Computed values

formula	symmetry	functional	result
In$_{2}$RhGd	Cmcm, no. 63	DFT-r2SCAN	resistivity–mean free path product along the worst axis 17.2 ×10⁻¹⁶ Ω m²; transport spin polarisation -1 %
ErRu2P2	I4/mmm	DFT-r2SCAN	resistivity–mean free path product along the worst axis 19.7 ×10⁻¹⁶ Ω m²
Ag$_{5}$La$_{4}$Ba	P4/mmm, no. 123	DFT-r2SCAN	resistivity–mean free path product along the worst axis 28.2 ×10⁻¹⁶ Ω m²
AlTm	Pbcm, no. 57	DFT-r2SCAN	resistivity–mean free path product along the worst axis 39.9 ×10⁻¹⁶ Ω m²